HfMo₅CN₅ (P3m1) (-2.25% biaxial strain in the (0001) plane, other dimensions held) was studied in PBE, where its mean distance to the nearest neighbour equals 2.161 Å, its shortest distance from Mo to its first shell of neighbours equals 2.149 Å and its longest distance from Mo to its first shell of neighbours equals 2.188 Å.
Within PBE, a sheet of InGaSSe (+1% uniaxial strain along a shortest lattice vector) is found to have a mean distance to the nearest neighbour of 2.529 Å, a height between the outermost atoms of 5.032 Å, a shortest distance from Ga to its first shell of neighbours of 2.434 Å, a longest distance from Ga to its first shell of neighbours of 2.644 Å and a transverse strain in the plane of -0.264 %.
Within PBEsol, fergusonite lanthanum orthoniobate (C2/c) (+3% biaxial strain in the (001) plane, other dimensions held) is found to have a mean distance to the nearest neighbour of 1.981 Å, a shortest distance from O to its first shell of neighbours of 1.858 Å and a longest distance from O to its first shell of neighbours of 1.911 Å.
KNaInHg (P4/nmm) (on the lattice of SrNaInHg) was studied in PBE, where its mean distance to the nearest neighbour equals 3.372 Å and its mean distance from the K site to its 14 nearest neighbours equals 3.627 Å.
Within PBE, a 2D sheet of hafnium(IV) sulfide (HfS₂) is found to have a mean distance to the nearest neighbour of 2.558 Å, a height between the outermost atoms of 2.896 Å, a lattice constant a of 3.652 Å and a mean distance from the Hf site to its 6 nearest neighbours of 2.558 Å.
Within r²SCAN+rVV10, W3MoSe4Te4 (Pm) (+1.2% shear strain between [001] and [010]) is found to have a mean distance to the nearest neighbour of 2.611 Å, a shortest distance from Te to its first shell of neighbours of 2.690 Å and a longest distance from Te to its first shell of neighbours of 2.819 Å.
Fe₂CoNi (P4/mmm) (+2% biaxial strain in the (001) plane, other dimensions held) was studied in PBEsol, where its mean distance to the nearest neighbour equals 2.460 Å, its shortest distance from Co to its first shell of neighbours equals 2.459 Å and its longest distance from Co to its first shell of neighbours equals 2.927 Å.
anti-CdCl2-type cesium monoxide (+2% biaxial strain in the (0001) plane, other dimensions held) was studied in PBEsol, where its mean distance to the nearest neighbour equals 2.845 Å, its shortest distance from O to its first shell of neighbours equals 2.845 Å and its longest distance from O to its first shell of neighbours equals 2.845 Å.